DFT results

| Compound | Symmetry | System | Theory | Remark | Result |
|---|---|---|---|---|---|
| interstitial Ir in amorphous ZrSiO₄ | - | defect charge +2, EF at mid-gap, mean over cells (lowest-energy site in each) | HSE06 on r2SCAN geometries | not checked against measurements; a learned potential made the glass | solution energy (against a free Ir atom) -3.66 eV |
| trimolybdenum silicide (Mo₃Si) | Pm3̄n | hafnium substituting for silicon | optB86b-vdW on r2SCAN geometries | not checked against measurements | solution energy (against bulk Hf and bulk Si) 2.06 eV |